Simulation summary

r2SCAN run on MgNb3O8 (space group Cm) finished: cell volume per atom = 13 Å^3/atom